{"compound": "tetragonal TaCo4Al3", "space_group": "No. 139", "method": "TM", "ΔH_f [eV per atom]": -0.5}
{"compound": "monoclinic Mo4Mn5CrCo2", "space_group": "No. 12", "method": "DFT (LDA)", "remark": "doubtful: it includes the strain energy of another functional's geometry", "ΔH_f [eV per atom]": -0.1}
{"compound": "trigonal Hf6GeAs2", "space_group": "No. 143", "method": "DFT-r2SCAN", "ΔH_f [eV per atom]": -0.8}
{"compound": "monoclinic SrCa4MgS6", "space_group": "No. 12", "method": "DFT-PBEsol", "ΔH_f [eV per atom]": -2.1}